DFT results

DFT-HSE06 gives AgNi2Ga (P4/mmm) a lowest zone-center optical phonon frequency (negative if imaginary) of 103.9 cm-1. DFT (LDA) gives half-Heusler MgPtSb a lowest zone-center optical phonon frequency (negative if imaginary) of 138.2 cm-1. LDA+SOC gives tetrachloroplumbane (C2/c) (at 4.5 GPa) a lowest zone-center optical phonon frequency (negative if imaginary) of 40.77 cm-1. BEEF-vdW predicts that Cu2SnSb (R-3m) has a lowest zone-center optical phonon frequency (negative if imaginary) of 81.03 cm-1. MACE-MPA-0 (machine-learned potential) gives zinc zirconate (R3c) a lowest zone-center optical phonon frequency (negative if imaginary) of 53.01 cm-1. r2SCAN+D3(BJ) gives Cs2GeF2Cl4 (I4/mmm) (at 4 GPa) a lowest zone-center optical phonon frequency (negative if imaginary) of 19.28 cm-1, a mean electronic dielectric constant ε∞ of 2.851, a static refractive index n(0) averaged over directions of 1.689 and a double refraction (ne − no) of -0.072. MACE-MPA-0+D3(BJ) (machine-learned potential) gives Sn3GeS2Se6 (P3m1) (+0.8% biaxial strain in the (0001) plane) a lowest zone-center optical phonon frequency (negative if imaginary) of 15.00 cm-1. DFT-r2SCAN predicts that NaOsF6 (R-3m) has a lowest zone-center optical phonon frequency (negative if imaginary) of -62.60 cm-1. DFT-HSE06 gives LaAlSeS (Pm) (-0.8% biaxial strain in the (001) plane) a lowest zone-center optical phonon frequency (negative if imaginary) of 122.2 cm-1. DFT-PBEsol predicts that davemaoite (monocalcium silicate) (Pm-3m) (+1% uniaxial strain along [001]) has a lowest zone-center optical phonon frequency (negative if imaginary) of 211.9 cm-1, a mean electronic dielectric constant ε∞ of 3.833, a static refractive index n(0) averaged over directions of 1.958 and a double refraction (ne − no) of 0.005. In the lab, unstrained CaSiO3 (wollastonite, P-1) shows a refractive index of 1.63 (at 589 nm). In the lab, unstrained CaSiO3 (wollastonite, triclinic, P-1) shows a size of the birefringence of 0.014 (at 589 nm, natural mineral). BEEF-vdW gives CaZnGa2Al (I-4m2) a lowest zone-center optical phonon frequency (negative if imaginary) of 66.34 cm-1. PET-OMat-S (machine-learned potential) gives Cs2RhClBr5 (I4mm) a lowest zone-center optical phonon frequency (negative if imaginary) of 32.56 cm-1. PET-OMat-S (machine-learned potential) predicts that In4Ga2As3Sb3 (P3m1) (+1% uniaxial strain along [1-100]) has a lowest zone-center optical phonon frequency (negative if imaginary) of 23.24 cm-1. DFT-r2SCAN gives Pb2ZnSSe2 (Imm2) a lowest zone-center optical phonon frequency (negative if imaginary) of 34.79 cm-1, a mean electronic dielectric constant ε∞ of 9.033 and a static refractive index n(0) averaged over directions of 3.005. DFT-PBEsol predicts that Ta3W2Co (P4/mmm) has a lowest zone-center optical phonon frequency (negative if imaginary) of 68.64 cm-1. DFT-HSE06 predicts that ScAlSn (Cmcm) has a lowest zone-center optical phonon frequency (negative if imaginary) of 76.28 cm-1. r2SCAN+D3(BJ) gives WZrS2Se2 (P3m1) (on the lattice of WVS2Se2) a lowest zone-center optical phonon frequency (negative if imaginary) of 26.88 cm-1. DFT (LDA) predicts that α-PbO2-type tin(IV) oxide has a lowest zone-center optical phonon frequency (negative if imaginary) of 138.3 cm-1. DFT-r2SCAN gives beta-TaNO (P21/c) a lowest zone-center optical phonon frequency (negative if imaginary) of 129.7 cm-1, an average κL at 300 K of 24.41 W m⁻¹ K⁻¹ and an average lattice thermal conductivity of the isotopically pure crystal at 300 K of 24.43 W m⁻¹ K⁻¹. DFT-PBEsol predicts that tristrontium aluminate (I4/mmm) has a lowest zone-center optical phonon frequency (negative if imaginary) of 99.15 cm-1, a mean electronic dielectric constant ε∞ of 3.732, an average κL at 300 K of 8.157 W m⁻¹ K⁻¹, a phonon thermal conductivity κph in the plane normal to c at 300 K of 9.262 W m⁻¹ K⁻¹, a c-axis component of the lattice thermal conductivity tensor at 300 K of 5.946 W m⁻¹ K⁻¹ and an average lattice thermal conductivity of the isotopically pure crystal at 300 K of 8.182 W m⁻¹ K⁻¹. DFT-r2SCAN gives Mg2SiO4 (P-3m1) (+2% biaxial strain in the (0001) plane) a lowest zone-center optical phonon frequency (negative if imaginary) of 160.7 cm-1, a mean electronic dielectric constant ε∞ of 2.697, a static refractive index n(0) averaged over directions of 1.642 and a double refraction (ne − no) of 0.017. As measured, unstrained Mg2SiO4 (forsterite) has a refractive index of 1.67 (at 589 nm, single value for birefringent crystal). As measured, unstrained Mg2SiO4 (forsterite, Pnma) has a size of the birefringence of 0.035 (at 589 nm). SevenNet-0+D3(BJ) (machine-learned potential) predicts that Pb2GeSiO8 (C2/m) has a lowest zone-center optical phonon frequency (negative if imaginary) of 49.59 cm-1. DFT-HSE06 gives vanadium hemicarbide (R-3m) a lowest zone-center optical phonon frequency (negative if imaginary) of 230.8 cm-1. DFT-PBEsol gives CsRbScInO4 (P2/m) (on the lattice of CsRbTlInO4) a lowest zone-center optical phonon frequency (negative if imaginary) of -32.23 cm-1, a mean electronic dielectric constant ε∞ of 4.448 and a static refractive index n(0) averaged over directions of 2.109.